DFT results

| formula | space group | case | functional | remark | result |
|---|---|---|---|---|---|
| GaAs | - | Sn_Ga–Be_Ga pair, q = 0 | r²SCAN | - | mean Bader charge on 4 Ga atoms at 5.2 Å from the defect centre 0.66 e; net Bader charge of one gallium atom located 5.9 Å from the centre of the defect 0.66 e; net Bader charge of one gallium atom located 6.1 Å from the centre of the defect 0.67 e |
| Si(100)-(2×1) slab with one NH2 at the same end of every dimer in a row and one H at the opposite end | - | Ga atom (bonded to 3 C, and to N of the surface) of intact adsorbed GaMe3, at a coverage of 0.85/nm² | r²SCAN on r²SCAN+rVV10 geometries | - | ground-state Bader charge of Ga 1.31 e; final-state Bader charge of Ga, including the core-hole charge 1.58 e; Bader electrons gained by the adsorbate upon core-hole creation (overestimates the charge transfer) 0.16 |
| TiB2 | P6/mmm, No. 191 | Ga_i migration | r²SCAN | - | net Bader charge of the Ga atom in the transition state 0.06 e; m_Ga at the TS 0 Bohr magnetons; transition-state relaxation volume 20.3 Å3; d_min(Ga-B) at the TS 1.94 angstrom; d_min(Ga-Ti) at the TS 2.13 angstrom |
| clean (010) surface of β-Ga2O3 | - | surface Ga atom (bonded to 3 O, and to F of the adsorbate; 0.1 Å below the adsorbate-free surface's top heavy atom) beside reacted SiF4 (split into F3Si (on Ga and O) and F (on Ga)), at a coverage of 0.73/nm² | r²SCAN on r²SCAN+rVV10 geometries | the surface is metastable, as it has a lower form; other products may be lower | ground-state Bader charge of Ga 1.91 e; final-state Bader charge of Ga, including the core-hole charge 2.31 e |
| 4H-SiC | P63mc | F on C's site next to Ga on Si's site, 4H polytype, charge +2, on the Si site with 4 C at 1.89 to 1.90 Å and the C site with 4 Si at 1.89 Å, atom: Ga with 3 C at 1.93 to 1.94 Å and 1 F at 2.36 Å, part of the defect | r²SCAN | - | ground-state Bader charge of Ga 1.26 e |
| IrSi | Pnma | Ga migration by the vacancy mechanism, on Si's site, paired with a vacancy of Si, axes b < a < c | r²SCAN | - | QTAIM charge of Ga in the ground-state configuration 0.70 e; magnetic moment of Ga in the lowest-energy state 0 Bohr magnetons; ΔV_rel (ground state) -1.9 Å3; minimum Ga-Ir distance in the ground state 2.52 angstrom; minimum Ga-Si distance in the ground state 2.66 angstrom |
| CoSi2 | Fm-3m, No. 225 | cleavage along a (111) plane doped with Ga at Si sites, fluorite-type, 2.05 Ga/nm² (1 per 4 in-plane primitive cells), charge-neutral cell, cleaved between planes 1.53 Å apart, Si-terminated on both sides, Ga in the bulk before cleavage | r²SCAN | - | Ga Bader charge 0.49 e; shortest Ga-Co interatomic distance 2.358 angstrom; dilation normal to the plane of the sheet 0.01 angstrom |
| In0.5Ga0.5As(110) (clean surface) | - | surface Ga atom (bonded to 3 As, and to Cl of the adsorbate; 0.7 Å below the adsorbate-free surface's top heavy atom) beside intact adsorbed Cl2, at a coverage of 0.69/nm² | r²SCAN on r²SCAN+rVV10 geometries | the alloy is an ordered stand-in; at best metastable, as a reacted form is lower | ground-state Bader charge of Ga 0.78 e; final-state Bader charge of Ga, including the core-hole charge 0.71 e |
| GaP | - | V_P, q = -3 | r²SCAN | metastable, as the same atoms form a lower defect; the vacancy's electrons may be shared out unevenly | mean Bader charge on 4 Ga atoms at 1.8 Å from the defect centre 0.47 e; mean Bader charge on 8 P atoms at 3.7 Å from the defect centre -0.79 e; mean Bader charge on 4 P atoms at 3.9 Å from the defect centre -0.82 e |
| Ga substituted at the Ta position in non-crystalline TaB2 | - | arithmetic mean over sites | r²SCAN | a learned potential made the glass | q_Bader(Ga) 0.67 e; atomic volume of Ga from Bader analysis 11.4 Å3; Ga magnetic moment 0 Bohr magnetons; first-neighbour distance of the Ga atom 2.16 angstrom |
| one Ga atom on suspended single-layer 1H-TaS2 with one O substituting for S on the upper side | - | adsorbed from above | rev-vdW-DF2 | - | q_Bader(Ga) 0.72 e; μ_Ga (Hirshfeld) 0.00 Bohr magnetons; total magnetisation 0.0 Bohr magnetons; nearest-neighbor Ga–O distance 2.17 angstrom; nearest-neighbor Ga–Ta distance 3.31 angstrom |
| an extra Ga atom in amorphous Ta3N5 | - | charge +3, mean over cells | r²SCAN | a learned potential made the glass | Bader charge of Ga in the initial-state minimum before the hop 1.73 e; net spin moment at the initial site of the migration path 0.0 Bohr magnetons; nearest-neighbor distance of Ga in the initial state of migration 1.94 angstrom; E_strain of the glass (initial state of migration) 3.33 eV |
| MoN | Pnma, No. 62 | added Ga atom, occupying a N site after displacing its N atom | r²SCAN | - | Ga Bader charge -0.33 e; local magnetic moment on Ga 0 Bohr magnetons; trace of the relaxation volume tensor 21.0 Å3; shortest Ga-Mo interatomic distance 2.36 angstrom; shortest Ga-N interatomic distance 2.60 angstrom |
| HfN | Fm-3m, No. 225 | Ga_i migration | r²SCAN | - | QTAIM charge of Ga in the ground-state configuration -1.02 e; magnetic moment of Ga in the lowest-energy state 0 Bohr magnetons; ΔV_rel (ground state) 24.2 Å3; minimum Ga-N distance in the ground state 1.84 angstrom |
| wurtzite AlN | P63mc | Ga on Al's site next to interstitial N, charge -3, atom: Ga with 4 N at 1.93 to 1.97 Å, part of the defect | r²SCAN | - | ground-state Bader charge of Ga 1.59 e |